Simulation summary

| Crystal | Symmetry | Functional | Magnetic moment [μB/atom] |
|---|---|---|---|
| Cd6MnO8 | Fm-3m | HSE06 | 0.00 |
| Cd2GeSiP4 | I-4 | r2SCAN | 0.00 |